Simulation summary

Calculations on an N dangling bond (backed by three Si) with S in place of the N near the interface of Si3N4 on Si(111) (5.1 Å deep in a-Si₃N₄, measured from interface 1) with HSE06 (remark: one site in one model; shallow levels aren't counted) yield a stable charge across the gap of Si of 0.00 e.
With TASK, we obtain for an O vacancy with added 2 H near the interface of Si4O5N2 on Si(001) (4.7 Å into the amorphous Si4O5N2 from interface 1) (remark: one site in one model; shallow levels aren't counted; its depth differs with its charge) a stable charge across the gap of Si of 0.00 e.
With HSE06, we obtain for a regular Si atom (as a self-trapping site) near the interface of HfO2/nitrided SiO2 on Si(001) (2.3 Å into the amorphous SiO2 from interface 1, the upper (001) face of Si against SiO2, at a site bonded to 4 O) (remark: one site in one model; shallow levels aren't counted) a stable charge across the gap of Si of 0.00 e.
With HISS, we obtain for a Si dangling bond (backed by three O) with added F near the interface of nitrided SiO2 on Si(110) (6.1 Å deep in a-SiO₂, measured from interface 1) (remark: one site in one model; shallow levels aren't counted; a lower structure may be missing) a stable charge across the gap of Si of 0.00 e.